According to PBEsol, a lead dopant on a silver site (Pb_Ag) (next to 12 Ag) in intermetallic Ag3Cu2 (R-3m) (1 in 21) (remark: doubtful) has a substitution energy of 0.59 eV.
At the HSE06 level, the lead strontium hafnium sulfide PbSrHfS4 (Cmmm) shows a calculated bandgap energy of 1.58 eV.
At the r2SCAN+D3(BJ)-ATM level, the (010) surface of ScZrZn3 (Cmcm) (12.7 Å film) shows a workfunction of 3.08 eV.
At the PBEsol level, Ag3Cu4 (R3) shows a density of states within about 0.4 eV of the Fermi energy of 0.285 states/eV per atom.
At the PBEsol level, a neutral Pd vacancy (site 2 of 2) in CrPtPd6 (P4/mmm) (32-atom cell) (remark: doubtful) shows a net spin magnetic moment per cell of 8.038 μB.
At the HSE06 level, a 2D form of GeS (remark: doubtful) shows an E_vac − E_CBM of 3.79 eV.
At the optB88-vdW level, a lead dopant on a vanadium site (Pb_V) in L12 Co3V (1 in 8) shows a density of states within about 0.4 eV of the Fermi energy of 1.121 states/eV per atom.
According to PBEsol, a cadmium dopant on an iron site (Cd_Fe) in rubidium iron oxide Rb3FeO3 (C2/m) (1 in 4) has a substitution energy of 1.44 eV.
According to WC, a (100) slab of ordered PbSe0.4Te0.6 (Immm) (6.7 Å film) (remark: doubtful: the cells may differ in a second way, such as a distortion that only some of them made, so their differences needn't come from the stated change) has a calculated bandgap energy of 0.44 eV.
According to LDA, the (100) surface of TaNb3C2 (Pmn21) (9.2 Å film) has a density of states within about 0.2 eV of the Fermi energy of 0.573 states/eV per atom.
According to optB88-vdW, intermetallic Ca2PtPd3Al4 (P-4m2) has a density of states within about 0.4 eV of the Fermi energy of 0.488 states/eV per atom.
At the HSE06 level, the (100) surface of BaCuGe3 (I4mm) (6.8 Å film) (remark: doubtful: it includes the strain energy of another functional's geometry) shows an E_surf of 0.67 J m-2.
According to LDA+U, a (11-20) slab of potassium uranium fluoride KUF6 (R-3) (3.8 Å film) has an ionisation energy of 8.64 eV.
According to HSE06, a (001)-oriented slab of intermetallic Ba3Pd3Cu (about 15 Å thick (on the ordered crystal's own axes), with Pt for the outermost Pd) has a density of states within about 0.2 eV of the Fermi energy of 0.259 states/eV per atom.
According to PBEsol, the neutral krypton interstitial (Kr_i) in Cd4MgSeTe4 (Cm) (30-atom cell, from the pure elements) has a defect formation energy of 2.48 eV.
At the HSE06 level, a (100)-oriented slab of tantalum ruthenium rhodium germanide TaRuRhGe (about 8 Å thick, with Pt for the outermost Rh) shows a workfunction of 4.90 eV.
According to vdW-DF3-opt1, intermetallic Zr2V3Pt (P6_3/mmc) (remark: doubtful: it includes the strain energy of another functional's geometry) has a formation enthalpy of -0.43 eV/atom.
According to r2SCAN, GaSiGe2C3N (Pm) has a formation enthalpy of -0.06 eV/atom.
At the r2SCAN level, intermetallic Sc5Ru4Pt (P4/mmm) shows a formation enthalpy of -0.78 eV/atom.
According to PBEsol, a neutral potassium vacancy defect (Va_K) in potassium silver vanadium chloride K2AgVCl6 (P-3m1) (30-atom cell, from the pure elements) has a defect formation energy of 3.19 eV.
According to r2SCAN, an antimony dopant on a phosphorus site (Sb_P) in K2P2O5F2 (C2/c) (1 in 8) has a calculated largest energy gap near the Fermi level of 3.786 eV and a calculated energy of the lowest unoccupied state relative to the highest occupied state of 3.786 eV.
At the r2SCAN level, a neutral Y-on-Ru antisite in YRuPdSi2 (I-4m2) (25-atom cell) shows an average outward displacement of the defect's nearest neighbors of 0.273 Å and a max. displacement of host atoms of 0.279 Å.
According to HSEsol, Ga substituting for Si in RuNi3Si8 (Fmmm) (1 in 16) has a density of states within about 0.4 eV of the Fermi energy of 0.187 states/eV per atom.
At the HSE06 level, a (110) slab of intermetallic TaPd5Al4 (P4/mmm) (6.3 Å film) (remark: doubtful: it includes the strain energy of another functional's geometry) shows an E_surf of 1.50 J m-2.
At the WC level, BiCuRb2Cs3Sb (R3m) (remark: doubtful: it includes the strain energy of another functional's geometry) shows a ΔE_mix vs. R-3m Cs3Rb2CuSb2 and R-3m Cs3Rb2CuBi2 of 0.019 meV atom⁻¹.
At the MACE-MPA-0 (machine-learned potential) level, the calcium indium gallium nitride Ca2InGaN2 (P4mm) shows a V/N of 17.3 A^3/atom.
At the HSE06 level, an yttrium dopant on a strontium site (Y_Sr) in ordered Sr0.25Ca0.75O (Pm-3m) (1 in 8) shows a calculated largest energy gap near the Fermi level of 4.921 eV and a calculated energy of the lowest unoccupied state relative to the highest occupied state of 0.000 eV.
According to HSE06, MgCd4S3Se2 (Cm) has a density of 4.595 g/cm3, a mean nearest-neighbor separation of 2.533 Å, an a-axis length of 13.94 Å, a b of 4.209 Å, a c-axis length of 10.30 Å and an interaxial angle β in the conventional cell of 119.5 degrees.
According to PET-OMat-S (machine-learned potential), a (100) slab of intermetallic CaRhBi (Pnma) (7.3 Å film) has an E_surf of 0.60 J m-2.
According to r2SCAN, the yttrium platinum nickel silicide Y2PtNi3Si4 (P-4m2) has a density of states within about 0.4 eV of the Fermi energy of 0.445 states/eV per atom.
According to r2SCAN, a silver dopant on a calcium site (Ag_Ca) in calcium lutetium oxide CaLu2O4 (Cmcm) (1 in 4) has a net spin magnetic moment per cell of 1 μB and a largest atomic spin magnetic moment of 0.366 μB.
At the r2SCAN+D3(BJ) level, CuAsO2 (P-1) shows a bulk modulus B0 of 41 GPa.